DFT results

Task: estimate the TASK result for a (010) slab of imiterite (Ag2HgS2) (P2_1/c) (11.8 Å thin film).
Answer: VBM depth below vacuum 5.40 eV